First-principles data

With r2SCAN, we obtain for AuBe on top of a-HfO2 (remark: a learned potential made the glass) a workfunction of the detached gate metal of 4.17 eV and a work of adhesion W_ad for rigid separation of 2.81 J/m^2.